{"compound": "tetragonal YSi2(001)/orthorhombic SrHfO3(010) interface", "method": "r²SCAN+rVV10 with HSE06 band edges", "remark": "this method failed a lab check: a barrier's change between two metals on one substrate", "ΦBn [eV]": 2.15, "ΦBp [eV]": 3.59}
{"compound": "AlAs(110) covered by TaPd3", "method": "r²SCAN with HSE06 band edges", "remark": "this method failed its lab check", "ΦBn [eV]": 0.86, "ΦBp [eV]": 1.13}
{"compound": "α-Al(100)/rhombohedral Ca2AsI(10-14) interface", "method": "r²SCAN+rVV10 with HSE06 band edges", "remark": "this method failed a lab check: a barrier's change between two metals on one substrate", "ΦBn [eV]": 0.79, "ΦBp [eV]": 1.31}
{"compound": "LaCu2 on ZnTe(001)", "method": "r²SCAN with HSE06 band edges", "remark": "this method failed its lab check", "ΦBn [eV]": 0.61, "ΦBp [eV]": 1.34}
{"compound": "ZnO(000-1) covered by Pt7Cu", "method": "r²SCAN with HSE06 band edges", "remark": "this method failed its lab check", "ΦBn [eV]": 0.46, "ΦBp [eV]": 2.04}
{"compound": "Si(111) covered by YSi, with O segregation", "method": "r²SCAN with HSE06 band edges", "remark": "this method failed its lab check", "ΦBn [eV]": 0.56, "ΦBp [eV]": 0.56}
{"compound": "hexagonal NbAu2(10-10)/tetragonal PtS(112) interface", "method": "r²SCAN+rVV10 with HSE06 band edges", "remark": "this method failed a lab check: a barrier's change between two metals on one substrate", "ΦBn [eV]": 0.65, "ΦBp [eV]": 0.92}
{"compound": "anti-ThCr2Si2-type La2BiO2(103)/cubic AlAs(110) interface", "method": "r²SCAN+rVV10 with HSE06 band edges", "remark": "this method failed a lab check: a barrier's change between two metals on one substrate", "ΦBn [eV]": 1.19, "ΦBp [eV]": 0.79}
{"compound": "Tl(0001)/BaF2(110)", "method": "r²SCAN+rVV10 with HSE06 band edges", "ΦBn [eV]": 3.32}
{"compound": "fcc Cu(111)/rhombohedral Ba3Nb2O8(0001) interface", "method": "r²SCAN+rVV10 with HSE06 band edges", "remark": "this method failed a lab check: a barrier's change between two metals on one substrate", "ΦBn [eV]": 3.37, "ΦBp [eV]": 2.82}
{"compound": "1L-phosphorene supported on Nb(100)", "method": "r²SCAN+rVV10 with HSE06 band edges", "remark": "the sheet didn't stay whole; this method failed a lab check: a barrier's change between two contacts, against spectra", "ΦBn [eV]": 0.866, "ΦBp [eV]": 0.651}
{"compound": "In on 3C-SiC(110)", "method": "r²SCAN with HSE06 band edges", "remark": "this method failed its lab check", "ΦBn [eV]": 0.70, "ΦBp [eV]": 1.53, "observed": "In on SiC (6H): Schottky barrier for electrons = 0.84 eV (300 K, n-type, I-V)"}
{"compound": "Ag(001) on BaO-ended BaSnO3(001) (cubic perovskite structure)", "method": "r²SCAN+rVV10 with HSE06 band edges", "ΦBn [eV]": 0.19}
{"compound": "α-Ta(110)/tetragonal BaTe3(100) interface", "method": "r²SCAN+rVV10 with HSE06 band edges", "remark": "this method failed a lab check: a barrier's change between two metals on one substrate", "ΦBn [eV]": 1.07, "ΦBp [eV]": 0.31}
{"compound": "ZnO(000-1) covered by WC", "method": "r²SCAN with HSE06 band edges", "remark": "this method failed its lab check", "ΦBn [eV]": 0.15, "ΦBp [eV]": 2.35}
{"compound": "amorphous Si0.9Pr0.1O1.95 on GaN", "method": "r²SCAN with hybrid band edges", "remark": "a learned potential made the glass; this method failed a lab check: barrier for electrons; 4f levels left out", "conduction-band offset ΔEc (barrier for electrons) [eV]": 3.583}